Simulation summary

compound, case, method, remark, result
amorphous indium gallium zinc oxide with an atomic ratio of In:Ga:Zn = 2:1:1, "O atom (bonded to 1 In, 2 Ga and 1 Zn; 3.44 Å from the defect) at an O vacancy with one H 3.1 Å away (charge -1; as H on metal; the missing O was bonded to 1 Ga and 2 Zn; the metals nearest to the vacant site are Zn at 1.6 Å, Ga at 1.6 Å, Zn at 2.2 Å, Zn at 2.6 Å and In at 3.3 Å)", HSE06 on r2SCAN geometries, "such values missed their lab check; a learned potential made the glass; the structure isn't a minimum in HSE06; it may ionize in a larger cell; metals trap two of the electrons, and in HSE06 such forms are almost never as stable as charge +1; the sign means little, as η is near 1", ¹⁷O QCC (C_Q) 3.87 MHz
amorphous indium gallium zinc oxide with an atomic ratio of In:Ga:Zn = 3:2:1, "O atom (bonded to 1 In, 1 Ga and 1 Zn; 2.57 Å from the defect) at an O vacancy (charge 0; the missing O was bonded to 1 In, 1 Ga and 1 Zn; nearest metals In at 1.8 Å, Ga at 2.5 Å, Zn at 2.6 Å, Zn at 2.7 Å and In at 3.3 Å)", HSE06 on r2SCAN geometries, such values missed their lab check; a learned potential made the glass; it may ionize in a larger cell, ¹⁷O QCC (C_Q) 5.32 MHz
amorphous ternary oxide containing indium and gallium in a mole ratio of 2 to 1, "O atom (bonded to 3 In and 1 Ga; 3.01 Å from the defect) at an O vacancy (charge +2; the missing O was bonded to 1 In and 2 Ga; nearest metals Ga at 2.1 Å, In at 2.2 Å, Ga at 2.6 Å, Ga at 2.8 Å and In at 3.6 Å)", LAK on r2SCAN geometries, such values missed their lab check; a learned potential made the glass; includes a lasting rearrangement of the glass, ¹⁷O QCC (C_Q) -3.05 MHz
amorphous ternary oxide containing gallium and zinc in a mole ratio of 5 to 1, "O atom (bonded to 2 Ga and 1 Zn; 2.75 Å from the defect) at interstitial H (charge -1; as H on metal; nearest metals Ga at 1.7 Å, Zn at 1.7 Å, Ga at 3.0 Å, Ga at 3.1 Å and Ga at 3.2 Å)", r2SCAN meta-GGA, such values missed their lab check; a learned potential made the glass; usually not the lowest form at this charge; includes a lasting rearrangement of the glass, ¹⁷O QCC (C_Q) 4.89 MHz; EFG tensor asymmetry 0.49
amorphous Ga-Zn oxide (Ga:Zn = 1:5), "O atom (bonded to 1 Ga and 3 Zn at 1.83 to 2.20 Å), defect-free, quenched sample 3", r2SCAN with semicore states, such values missed their lab check; a learned potential made the glass, ¹⁷O QCC (C_Q) 5.17 MHz
amorphous ternary oxide containing indium and gallium in a mole ratio of 1 to 1, "O atom (bonded to 2 In and 1 Ga; 3.00 Å from the defect) at interstitial H (charge -1; as H on metal; nearest metals Ga at 1.7 Å, In at 1.8 Å, Ga at 2.7 Å, In at 3.1 Å and Ga at 3.3 Å)", HSE06 on r2SCAN geometries, such values missed their lab check; a learned potential made the glass; usually not the lowest form at this charge; includes a lasting rearrangement of the glass, ¹⁷O QCC (C_Q) 6.25 MHz
amorphous ternary oxide containing gallium and zinc in a mole ratio of 2 to 1, "O atom (bonded to 3 Ga; 3.96 Å from the defect) at an O vacancy with one H 4.1 Å away (charge -1; as H on metal; the missing O was bonded to 2 Ga and 1 Zn; the metals nearest to the vacant site are Zn at 1.3 Å, Ga at 1.4 Å, Ga at 2.5 Å, Ga at 3.3 Å and Ga at 3.7 Å)", LAK on r2SCAN geometries, such values missed their lab check; a learned potential made the glass; metals trap two of the electrons; includes a lasting rearrangement of the glass, ¹⁷O QCC (C_Q) 5.54 MHz
amorphous indium gallium zinc oxide with an atomic ratio of In:Ga:Zn = 1:2:1, "O atom (bonded to 1 In, 1 Ga and 1 Zn; 2.67 Å from the defect) at an O vacancy (charge 0; the missing O was bonded to 1 In and 2 Ga; nearest metals Ga at 1.6 Å, In at 1.9 Å, Ga at 2.4 Å, Zn at 2.8 Å and In at 3.6 Å)", LAK on r2SCAN geometries, such values missed their lab check; a learned potential made the glass, ¹⁷O QCC (C_Q) 2.76 MHz